First-principles data

hybrid DFT (HSE06) run on an As vacancy near the interface of pseudomorphic Al0.25Ga0.75As on GaAs(001), 2.1 Å into the Al0.25Ga0.75As from interface 1, at a site bonded to 1 Al + 3 Ga (remark: one site in one model; not converged with the cell's size; this method missed its lab check) finished: transition level above valence band of Al0.25Ga0.75As (-1/-3) = 1.25 eV, transition level below conduction band of Al0.25Ga0.75As (-1/-3) = 0.32 eV